Calculated properties

crystal & system & method & remark & work function shift ΔΦ on coating [eV] \\
\hline
bare Ag(111) & ordered monolayer of the alcohol C4H10O (R-OH → RO* + ½ H2, R = butyl), 4.63 molecules per nm², 1 per cell & r²SCAN+rVV10 on rev-vdW-DF2 geometries & this kind of calculation missed its lab check; such changes were mostly too negative & -0.81 \\